Simulation summary

crystal; space group; method; remark; result
CsBC2F8; P2_1/m; r2SCAN meta-GGA; -; "band gap pressure coefficient 262 meV/GPa; computed bandgap volume deformation potential α_V -3.50 eV; computed derivative of the smallest direct gap with respect to ln V -4.04 eV; hydrostatic bulk modulus 13.3 GPa"
CsHoS2; P6_3/mmc; r²SCAN+rVV10; 4f levels left out; "band gap pressure coefficient -38.6 meV/GPa; computed bandgap volume deformation potential α_V 1.88 eV; hydrostatic bulk modulus 48.7 GPa"
CH3N5OZn; Pbcm; r²SCAN+rVV10; -; "band gap pressure coefficient -82.3 meV/GPa; computed bandgap volume deformation potential α_V 3.09 eV; computed derivative of the smallest direct gap with respect to ln V 3.09 eV; hydrostatic bulk modulus 37.6 GPa"
C6H10N3O11P2Tb; C2/c; r²SCAN+rVV10; 4f levels left out; "band gap pressure coefficient -119 meV/GPa; computed bandgap volume deformation potential α_V 3.88 eV; computed derivative of the smallest direct gap with respect to ln V 3.16 eV; hydrostatic bulk modulus 32.7 GPa"
MnAu2F8; P2_1/c; r²SCAN+U; -; "band gap pressure coefficient -64.0 meV/GPa; computed bandgap volume deformation potential α_V 1.38 eV; computed derivative of the smallest direct gap with respect to ln V 1.40 eV; logarithmic derivative of the magnetic moment with respect to volume 0.01; hydrostatic bulk modulus 21.5 GPa"
ScSiSe3; R-3; r²SCAN+rVV10; -; "band gap pressure coefficient -41.8 meV/GPa; computed bandgap volume deformation potential α_V 1.12 eV; computed derivative of the smallest direct gap with respect to ln V 0.89 eV; hydrostatic bulk modulus 26.7 GPa"
CoAs2O6; P-31m; r²SCAN+U; -; "band gap pressure coefficient 17.3 meV/GPa; computed bandgap volume deformation potential α_V -2.72 eV; computed derivative of the smallest direct gap with respect to ln V -2.16 eV; logarithmic derivative of the magnetic moment with respect to volume 0.00; hydrostatic bulk modulus 157 GPa"
C5H9LuN2O8; C222_1; r²SCAN+rVV10; -; "band gap pressure coefficient -27.1 meV/GPa; computed bandgap volume deformation potential α_V 1.26 eV; computed derivative of the smallest direct gap with respect to ln V 1.06 eV; hydrostatic bulk modulus 46.5 GPa"